First-principles data

The (111) surface of lead polonide [Fm-3m] (top layer half a layer of Po, then Pb, from the bulk band edges) was studied in HSE06, where its electron affinity χ equals 4.38 eV.